Calculated properties

[r²SCAN with semicore states] amorphous In-Zn-O with In:Zn = 1:1, O atom (bonded to 2 In and 1 Zn at 1.94 to 2.23 Å), defect-free, melt-quenched sample 7 (remark: such values missed their lab check; a learned potential made the glass): ¹⁷O QCC (C_Q) = -5.17 MHz
[PBEsol] bcc Fe (#229), substitutional rhenium (remark: the same calculation in RPBE missed its lab check): principal value of the isotropic elastic dipole tensor, P (positive = expansive) = 7.3 eV